Calculated properties

crystal & symmetry & functional & remark & ΔE_mix vs. P-62m MgZrNi and P-62m MgHfNi [meV per atom] \\
\hline
Mg3HfZr2Ni3 & Amm2 & AM05 & doubtful: it includes the strain energy of another functional's geometry & -0.058 \\